First-principles data

We ran PBEsol on the (11-20) surface of RuCoNi2 [R-3m] (6.3 Å film) and found that its mean NN distance is 2.375 Å, its slab thickness between the outermost nuclei is 4.977 Å and its closest atom–atom distance is 2.290 Å.

We ran HSE06 on the (100) facet of HfGeO<sub>4</sub> [P-42<sub>1</sub>m] (9.2 Å film) and found that its mean NN distance is 1.840 Å, its slab thickness between the outermost nuclei is 8.947 Å and its closest atom–atom distance is 1.726 Å.

When the (100) facet of ordered In<sub>0.8</sub>Al<sub>0.2</sub>As [I-4] (14.2 Å film) is calculated with r²SCAN, the mean NN distance is 2.587 Å, the slab thickness between the outermost nuclei is 13.04 Å and the closest atom–atom distance is 2.470 Å.

We ran r²SCAN on the (11-20) facet of YScAu<sub>2</sub>Ga<sub>2</sub> [P-3m1] (8.8 Å film) and found that its mean NN distance is 2.692 Å, its slab thickness between the outermost nuclei is 7.116 Å and its closest atom–atom distance is 2.528 Å.

When the (110) facet of Sr<sub>2</sub>In<sub>3</sub>Bi<sub>2</sub> [C2/m] (9.5 Å film) is calculated with PBEsol, the mean NN distance is 3.095 Å, the slab thickness between the outermost nuclei is 7.690 Å and the closest atom–atom distance is 2.934 Å.

We ran r²SCAN on the (11-20) facet of ordered GaP<sub>0.4</sub>Sb<sub>0.6</sub> [R3m] (8.3 Å film) and found that its mean NN distance is 2.462 Å, its slab thickness between the outermost nuclei is 7.235 Å and its closest atom–atom distance is 2.322 Å.

We ran r²SCAN on the (010) surface of Ir2S3 [Pbcn] (6.0 Å film) and found that its mean NN distance is 2.292 Å, its slab thickness between the outermost nuclei is 5.376 Å and its closest atom–atom distance is 2.252 Å.

When the (100) facet of CaAuCuGe<sub>2</sub> [I-4m2] (4.2 Å film) is calculated with r²SCAN, the mean NN distance is 2.502 Å, the slab thickness between the outermost nuclei is 3.661 Å and the closest atom–atom distance is 2.415 Å.

We ran r²SCAN on the (100) facet of Cs<sub>2</sub>AsF<sub>5</sub> [I4mm] (6.6 Å film) and found that its mean NN distance is 2.193 Å, its slab thickness between the outermost nuclei is 5.765 Å and its closest atom–atom distance is 1.785 Å.

When the (11-20) facet of ZrNbCGe [P-3m1] (4.9 Å film) is calculated with r²SCAN, the mean NN distance is 2.276 Å, the slab thickness between the outermost nuclei is 3.374 Å and the closest atom–atom distance is 2.079 Å.

We ran PBEsol on a (10-10) film of Sc<sub>3</sub>IrGa<sub>2</sub>Al<sub>3</sub> (about 12 Å thick (on the ordered crystal's own axes), with Sn for the outermost Ga) and found that its mean NN distance is 2.640 Å, its thickness between the outermost atoms is 10.30 Å and its nearest-neighbor distance between a substituted site and the rest of the film is 2.719 Å.

When the (001) facet of UAsS [P4/nmm] (7.9 Å film) is calculated with PBEsol, the mean NN distance is 2.751 Å, the slab thickness between the outermost nuclei is 5.972 Å and the closest atom–atom distance is 2.687 Å.

When the (11-20) facet of MgPb<sub>2</sub>SSe<sub>2</sub> [P3m1] (8.2 Å film) is calculated with HSE06, the mean NN distance is 2.653 Å, the slab thickness between the outermost nuclei is 6.745 Å and the closest atom–atom distance is 2.440 Å.

We ran r²SCAN on the (110) surface of ScIrBi [F-43m] (9.0 Å film) and found that its mean NN distance is 2.653 Å, its slab thickness between the outermost nuclei is 7.189 Å and its closest atom–atom distance is 2.533 Å.

When the (11-20) surface of BaMgZn2Ga2 [P-3m1] (6.6 Å film) is calculated with r²SCAN, the mean NN distance is 2.714 Å, the slab thickness between the outermost nuclei is 4.828 Å and the closest atom–atom distance is 2.489 Å.

We ran r²SCAN on the (100) facet of Co<sub>3</sub>Ni<sub>2</sub>O<sub>8</sub> [C2/m] (13.3 Å film) and found that its mean NN distance is 1.837 Å, its slab thickness between the outermost nuclei is 12.07 Å and its closest atom–atom distance is 1.795 Å.

When the (10-10) facet of AgAl<sub>5</sub> [P-3m1] (12.4 Å film) is calculated with r²SCAN, the mean NN distance is 2.753 Å, the slab thickness between the outermost nuclei is 11.48 Å and the closest atom–atom distance is 2.717 Å.

When the (100) facet of BeCd<sub>2</sub>SeTe<sub>2</sub> [I-4m2] (4.2 Å film) is calculated with HSE06, the mean NN distance is 2.478 Å, the slab thickness between the outermost nuclei is 3.083 Å and the closest atom–atom distance is 2.344 Å.

We ran r²SCAN on the (100) facet of Ca<sub>2</sub>Pt<sub>2</sub>Ge [Fdd2] (4.9 Å film) and found that its mean NN distance is 2.624 Å, its slab thickness between the outermost nuclei is 4.112 Å and its closest atom–atom distance is 2.436 Å.

We ran r²SCAN on the (110) facet of MgZrZn<sub>2</sub> [Fm-3m] (11.5 Å film) and found that its mean NN distance is 2.780 Å, its slab thickness between the outermost nuclei is 9.671 Å and its closest atom–atom distance is 2.710 Å.

We ran HSE06 on the (100) facet of RbNaSe [P4/nmm] (9.6 Å film) and found that its mean NN distance is 2.999 Å, its slab thickness between the outermost nuclei is 7.260 Å and its closest atom–atom distance is 2.769 Å.

When the (010) facet of Ag<sub>2</sub>GeS<sub>3</sub> [Imm2] (11.6 Å film) is calculated with HSE06, the mean NN distance is 2.300 Å, the slab thickness between the outermost nuclei is 9.755 Å and the closest atom–atom distance is 2.146 Å.

We ran r²SCAN on the (001) facet of NiGe [P4/nmm] (19.2 Å film) and found that its mean NN distance is 2.346 Å, its slab thickness between the outermost nuclei is 17.59 Å and its closest atom–atom distance is 2.307 Å.

We ran r²SCAN on the (100) facet of TaRuCu<sub>2</sub> [I4/mmm] (5.4 Å film) and found that its mean NN distance is 2.526 Å, its slab thickness between the outermost nuclei is 3.639 Å and its closest atom–atom distance is 2.494 Å.